We ran DFT-PBEsol on the (0001) surface of MoPb2 (P6422) (5.0 Å film) and found that its surface energy per unit area is 0.24 J/m^2.
When a (10-10) slab of wurtzite ZnS (P63mc) (t_film = 10.0 Å) is calculated with DFT-PBE, the surface energy per unit area is 0.37 J/m^2.
We ran RPBE on a (010) slab of VNbO5 (Cm) (t_film = 3.7 Å) (remark: doubtful: it includes the strain energy of another functional's geometry) and found that its surface energy per unit area is 0.35 J/m^2.
We ran vdW-DF on a (110) slab of AlNiReLu (F-43m) (t_film = 4.4 Å) (remark: doubtful: it includes the strain energy of another functional's geometry) and found that its surface energy per unit area is 1.09 J/m^2.
When a (010) slab of VBiN2F2 (Cmmm) (t_film = 7.5 Å) is calculated with DFT (LDA) (remark: doubtful: it includes the strain energy of another functional's geometry), the surface energy per unit area is 0.27 J/m^2.
When InAs (F-43m) is measured, the surface energy is 0.43 J/m² (single crystal, (110) face, indentation). When a (10-10) slab of wurtzite InAs (t_film = 11.2 Å) is calculated with RPBE (remark: doubtful: it includes the strain energy of another functional's geometry), the surface energy per unit area is 0.33 J/m^2.
When a (11-20) slab of TaHfO4 (R-3m) (t_film = 7.1 Å) is calculated with DFT-PBE, the surface energy per unit area is 0.94 J/m^2.
We ran PET-OMat-S (machine-learned potential) on a (010) slab of NbTaN2 (Imm2) (t_film = 8.6 Å) and found that its surface energy per unit area is 2.87 J/m^2.